Computed values

According to DFT-PBEsol, the (11-20) surface of SrLa2P (R3m) (6.1 Å film) has a theoretical bandgap of 0.00 eV. According to DFT-HSE06, a neutral hafnium antisite on the aluminum site (13-fold site) in Al5HfRh2 (No. 139) (40-atom cell, μi = μi(pure element)) (remark: doubtful: it includes the strain energy of another functional's geometry) has an E_f of 0.88 eV.